First-principles data

With DFT-HSE06, we obtain for Be on Al's site next to a vacancy of N in wurtzite AlN (space group P63mc) (charge +1, spin 1/2, about Cs symmetry, nucleus: Al with 3 N at 1.82 to 1.83 Å, 3.45 Å from the atom with the most spin) (remark: the isotropic part lacks core polarization) a principal ²⁷Al hyperfine coupling of smallest magnitude of 0.39 MHz, a ²⁷Al principal hyperfine constant Aii (middle in magnitude) of 0.52 MHz and a largest-magnitude principal value of the ²⁷Al hyperfine tensor of 23.2 MHz.
Calculations on C on O's site next to C on O's site in alpha-Al2O3 (space group R-3c) (charge -1, spin 1/2, about C1 symmetry, nucleus: Al with 5 O at 1.85 to 2.05 Å and 1 C at 1.94 Å, 1.94 Å from the atom with the most spin) with DFT-HSE06 (remark: the isotropic part lacks core polarization) yield a principal ²⁷Al hyperfine coupling of smallest magnitude of -16.5 MHz, a ²⁷Al principal hyperfine constant Aii (middle in magnitude) of -21.9 MHz and a largest-magnitude principal value of the ²⁷Al hyperfine tensor of -23.3 MHz.